formula  space group  case  method  remark  result  experiment
RbK3Ga4H4  Pm  -  GGA-PBEsol  -  formation energy from the elements -0.19 eV per atom  -
ScTaN2O  Fmmm, orthorhombic  -  mBEEF  -  conduction-band effective mass 0.81 m_0  -
SeOH2  Pca21, orthorhombic  external pressure of 4.5 GPa  rev-vdW-DF2  -  calculated VBM–CBM gap 1.79 eV  -
Fe2CoPdNi4 intermetallic  P4/mmm, tetragonal  constrained to the Fe2PtPdNi4 lattice  r²SCAN  -  magnetic moment 1.42 Bohr magnetons per atom  -
barium manganese selenide (Ba2MnSe4)  Fmmm, orthorhombic  -3% uniaxial deformation along [100]  r²SCAN  not the ground state  a 6.934 angstrom; b-axis lattice constant 6.936 angstrom; cell parameter along the c axis 16.36 angstrom; ρ 5.452 g/cc; mean distance to the closest neighbouring atom 2.717 angstrom; distance from manganese to the closest atom in its first coordination shell 2.406 angstrom  -
KGaTe2  Cccm  -  GGA-PBEsol  -  formation energy from the elements -0.59 eV per atom  -
Ta3Mo5  P4/mmm  -  EAM (force field)  -  average volume per atom 16.4 Å³/atom  -
monoclinic As2Te3  -  biaxial ε_∥ = -2.4%, (100) plane  HSE06+D3  -  calculated VBM–CBM gap 0.68 eV  unstrained As2Te3 (monoclinic, C2/m): band gap 1.0 eV (0 K)
lead cadmium zinc selenide (PbCdZnSe3)  P3m1, trigonal  -  AM05  -  average volume per atom 29.3 Å³/atom  -
Sc3Au2Cu intermetallic  P-3m1, trigonal  -  MACE-MPA-0 (machine-learned potential)  -  lowest optical-branch frequency at the BZ center (negative for an imaginary mode) 39.19 1/cm  -
In4SiC4  P63mc, hexagonal  -  HSE  -  calculated VBM–CBM gap 0.50 eV  -
ScGe2BiTe5  P3m1, trigonal  biaxial ε_∥ = -1%, (0001) plane  B1WC  -  calculated VBM–CBM gap 1.16 eV  -